{"compound": "TiGeTe₄", "space_group": "No. 18", "method": "PBEsol", "remark": "doubtful: the cell and its end members may not have kept one structure", "mixing enthalpy with respect to Pbcn GeTe₂ and Pbcn TiTe₂ [meV atom⁻¹]": 9.018}